Simulation summary

Task: estimate the transition-state theory on r2SCAN+rVV10 result for TaCl5 adsorbed on bare Ru(0001) (1.01 nm² cell, gas at 10 Pa).
Answer: log10 of the equilibrium fractional coverage by the intact molecule, ignoring reactions (250 °C) 0.0

Q: What does transition-state theory on r2SCAN+rVV10 give for triisobutylaluminium adsorbed on methylated a-SiO2 representing SiOCH, with surface densities of 2.8 nm⁻² for Si-CH3 and 1.4 nm⁻² for OH (1.45 nm² supercell, gas pressure 10 Pa) (remark: not checked against measurements; crowded by its periodic images; one patch of a glass that a learned potential made; the slab may have a lower form)?
A: The log10 of the equilibrium fractional coverage by the intact molecule, ignoring reactions (250 °C) is -4.3.

Q: What does transition-state theory on rev-vdW-DF2//r2SCAN+rVV10 give for methanesulfonic acid adsorbed on amorphous Si3N4 with surface densities of 4.3 NH2 and 4.3 NH per nm² (1.16 nm² supercell, gas pressure 10 Pa) (remark: not checked against measurements; one patch of a glass that a learned potential made; the slab has a lower form)?
A: The log10 of the equilibrium fractional coverage by the intact molecule, ignoring reactions (250 °C) is -4.0.

Q: What does transition-state theory on r2SCAN+rVV10 give for aniline adsorbed on Mo(110) surface covered by half a monolayer of oxygen on triply coordinated sites in a (2×1) pattern (1.12 nm² supercell, gas pressure 10 Pa) (remark: not checked against measurements)?
A: The log10 of the equilibrium fractional coverage by the intact molecule, ignoring reactions (250 °C) is -1.5.

Task: estimate the transition-state theory on r2SCAN+rVV10 result for H2O adsorbed on a full inhibitor layer of hexamethyldisilazane (bound by SiMe3(NHSiMe3) → Si2C6H18N* + ½ H2; 2.0 per nm²) on bare tungsten(110) (1.48 nm² supercell, gas pressure 10 Pa) (remark: this method missed its lab check on layers' densities and losses; includes a rearrangement of the surface; some of the layer's molecules broke further as it was packed).
Answer: log10 of the equilibrium fractional coverage by the intact molecule, ignoring reactions (250 °C) -6.3

Q: What does transition-state theory on rev-vdW-DF2//r2SCAN+rVV10 give for MoOCl4 adsorbed on a full inhibitor layer of butylphosphonic acid (bound by BuPO3H2 + OH* → PC4H10O3* + H2O; 5.4 per nm²), less one molecule per cell, on amorphous Al2O3 with 7.2 OH/nm² (1.11 nm² supercell, gas pressure 10 Pa) (remark: not checked against measurements; one patch of a glass that a learned potential made; the reference layer relaxed to a lower form; the slab has a lower form; with estimated vibrations)?
A: The log10 of the equilibrium fractional coverage by the intact molecule, ignoring reactions (400 °C) is -7.4.

Q: What does transition-state theory on rev-vdW-DF2//r2SCAN+rVV10 give for tetrakis(dimethylamido)zirconium adsorbed on a full inhibitor layer of butanethiol (bound by BuSH → C4H9S* + ½ H2; 5.6 per nm²), less one molecule per cell, on clean TiN(100) (1.78 nm² supercell, gas pressure 10 Pa) (remark: not checked against measurements; its electronic state is in doubt; the reference layer relaxed to a lower form; with estimated vibrations)?
A: The log10 of the equilibrium fractional coverage by the intact molecule, ignoring reactions (250 °C) is -10.7.

Q: What does transition-state theory on r2SCAN+rVV10 give for tetrakis(dimethylamido)hafnium adsorbed on a full inhibitor layer of hexanethiol (bound by HexSH + OH* → C6H13S* + H2O; 4.2 per nm²), less one molecule per cell, on amorphous HfO2 with 6.7 OH per nm² (1.19 nm² cell, gas at 10 Pa) (remark: not checked against measurements; one patch of a glass that a learned potential made; the reference layer relaxed to a lower form; with estimated vibrations)?
A: The log10 of the equilibrium fractional coverage by the intact molecule, ignoring reactions (250 °C) is -8.6.

Task: estimate the transition-state theory on rev-vdW-DF2//r2SCAN+rVV10 result for Hf(NO3)4 adsorbed on a full inhibitor layer of acetic acid (bound by AcOH → C2H3O2* + ½ H2; 6.7 per nm²), less one molecule per cell, on bare copper(111) (1.48 nm² supercell, gas pressure 10 Pa) (remark: not checked against measurements; with estimated vibrations).
Answer: log10 of the equilibrium fractional coverage by the intact molecule, ignoring reactions (250 °C) -8.7